Simulation summary

Crystal	Symmetry	Case	Theory	Remark	Result
Ag2VAsO6	P-1	Ti-on-vanadium substitution (Ti_V), on 1 of 4 sublattice sites	r2SCAN+D3(BJ)	-	total spin magnetic moment of the cell 1 μB; maximum site-projected spin moment 0.175 μB
Ti4Ru5Al	P4/mmm	(101) surface, 11.9 Å film	r2SCAN+SOC	doubtful: it includes the strain energy of another functional's geometry	surface energy 3.11 J/m^2
Mg3ScNi4 intermetallic	P4/mmm	(110) slab, t_film = 6.5 Å	MACE-MPA-0 (machine-learned potential)	-	surface energy 1.18 J/m^2
cobalt selenide (Co5Se8)	I-4m2	neutral interstitial H atom (H_i), 26-atom host supercell	DFT (r2SCAN)	-	maximum change in position of a host atom 0.143 angstrom
Cu2CdSnS3Se	Cm	neutral S self-interstitial (S_i), 32-atom host supercell, chemical potentials taken from the elemental phases	DFT (r2SCAN)	-	E_f 1.77 eV
lanthanum bismuth oxide (La2BiO5)	C2	neutral vacant O site (Va_O) (site 4 of 5), 32-atom host supercell, chemical potentials taken from the elemental phases	r2SCAN+D3(BJ)-ATM	doubtful: it includes the strain energy of another functional's geometry	E_f 1.16 eV
Y2NiAl8 intermetallic	P4/mmm	neutral vacant Al site (Va_Al) (site 2 of 3), 33-atom host supercell	hybrid DFT (HSE06)	-	DOS within ~0.4 eV of E_F 0.272 states/eV per atom
zirconium molybdenum oxide (ZrMo2O8)	P-3m1	Cu-on-Mo substitution (Cu_Mo), 16.7% Cu-doped	PBEsol+DMFT	-	largest lasting magnetic moment of any d shell in the paramagnetic regime 0.013 μB; max. d-shell μ_inst 0.640 μB
Zr2PdAl intermetallic	-	thin (110)-oriented layer, roughly 11 angstroms thick	TM	-	electron work function 3.92 eV
CaZn11 intermetallic	I41/amd	-	DFT (r2SCAN)	-	formation energy per atom -0.19 eV atom⁻¹
palladium chromium oxide (PdCrO4)	I41md	-	PET-OMat-S (machine-learned potential)	-	wavenumber of the lowest-lying optical phonon at the Brillouin zone centre (negative if imaginary) -77.07 cm^-1
strontium calcium palladium antimonide (Sr2CaPd3Sb4)	P-4m2	neutral vacant Sr site (Va_Sr), 30-atom host supercell	r2SCAN+SOC	-	DOS within ~0.4 eV of E_F 0.411 states/eV per atom
lanthanum yttrium lutetium nitride (LaY2Lu3N6)	C2/m	-	DFT (PBEsol)	-	average volume per atom 14.3 A^3/atom
TiTaNiAu intermetallic	P4mm	(110) slab, t_film = 9.0 Å	hybrid DFT (HSE06)	-	DOS within ~0.2 eV of E_F 0.533 states/eV per atom
rubidium iron selenide (RbFeSe2)	C2/c	Cl-on-Se substitution (Cl_Se), on 1 of 16 sublattice sites	r2SCAN+rVV10	-	total spin magnetic moment of the cell 1 μB; maximum site-projected spin moment 3.564 μB
NbNi2Sn	Fm-3m	-	DFT (LDA)	doubtful: it includes the strain energy of another functional's geometry	formation energy per atom -0.24 eV atom⁻¹
bismuth indium manganese oxide (BiInMn2O6)	R3	Mg-on-Mn substitution (Mg_Mn) (site 1 of 2), on 1 of 8 sublattice sites	TM	doubtful: it includes the strain energy of another functional's geometry	substitutional energy -2.31 eV
barium iron oxide (BaFeO3)	Pm-3m	Co-on-Fe substitution (Co_Fe), 12.5% Co-doped	BEEF-vdW	doubtful	spin polarization near the Fermi level -27.79 %
Y3Co intermetallic	Pnma	(001) slab, t_film = 12.3 Å	DFT (r2SCAN)	-	DOS within ~0.2 eV of E_F 1.248 states/eV per atom
Al3PSb2	P3m1	neutral Sb vacancy (site 2 of 4), 36-atom cell, from the pure elements	PBEsol+D3(BJ)	doubtful: it includes the strain energy of another functional's geometry	E_f 3.29 eV
Pb7S2Se3Te2	P-1	Bi substituting for Se (site 1 of 2), 1 in 6	hybrid DFT (HSE06)	-	substitutional energy 2.24 eV
YRhPdIn	F-43m	(110) surface, 9.4 Å film	DFT (r2SCAN)	-	DOS within ~0.2 eV of E_F 0.512 states/eV per atom
Cr4Ga intermetallic	I4/m	-	DFT (PBEsol)	-	average volume per atom 11.6 A^3/atom
VCr5 intermetallic	Cmmm	(100) slab, t_film = 12.0 Å	r2SCAN+rVV10	-	calculated VBM–CBM gap 0.00 eV
magnesium cadmium zinc oxide (Mg3Cd2Zn2O7)	Cm	neutral vacant Mg site (Va_Mg) (site 1 of 3), 42-atom host supercell	hybrid DFT (HSE06)	-	calculated largest energy gap near the Fermi level 1.621 eV; calculated gap between the highest occupied and lowest unoccupied levels 0.147 eV; total spin magnetic moment of the cell 2 μB; maximum site-projected spin moment 0.633 μB
Mn3Ga4 intermetallic	R-3m	(0001) slab, t_film = 19.5 Å	HISS	doubtful	electron work function 5.10 eV
La3NiInSbS6	P1	large pair separation	B1WC	doubtful	calculated largest energy gap near the Fermi level 1.015 eV
GaAlBi2 intermetallic	I-42d	-	PET-OMat-S (machine-learned potential)	-	C44 27.00 GPa; Hill-averaged Poisson ratio 0.253; polycrystalline longitudinal elastic wave velocity v_l 3.160 km s⁻¹; v_t (polycrystal) 1.816 km s⁻¹; θ_D^el 185.8 K
strontium tungsten sulfide (SrW2S6)	C2/m	-	PET-OMAD-S (machine-learned potential)	-	average volume per atom 23.1 A^3/atom
IrPt2	P-3m1	(10-10) surface, 21.5 Å film	vdW-DF-cx	-	DOS within ~0.2 eV of E_F 1.502 states/eV per atom
MnAuGa2 intermetallic	Pmma	-	PBEsol+DMFT	-	largest lasting magnetic moment of any d shell in the paramagnetic regime 2.397 μB; max. d-shell μ_inst 2.891 μB
Pt3S2Se4	-	sheet	SCAN	-	valence band maximum below the vacuum level 6.00 eV